r2SCAN+rVV10 gives the Ruddlesden-Popper form of Ba3Hf2O7 ((001)-oriented film, biaxial strain -2%, space group Ccce (No. 68)) (remark: not checked against measurements; its symmetry isn't settled) an average Ba–ligand bond length of 2.865 Å, a min. Ba bond length of 2.669 Å, an effective coordination number of Ba of 9.9, a maximum displacement d_max of Ba from its ideal site of 0.07 Å, an average Hf–ligand bond length of 2.060 Å and a min. Hf bond length of 2.039 Å.